N₂(ads) on Ti₅Si₃(0001) with Si/Ti termination / rev-vdW-DF2 (remark: the program warned about an electronic state) / smallest bond length between N of the adsorbate and Ti of the surface: 1.90 Å / smallest bond length between N of the adsorbate and Si of the surface: 2.04 Å / N–N bond distance in the adsorbate: 1.35 Å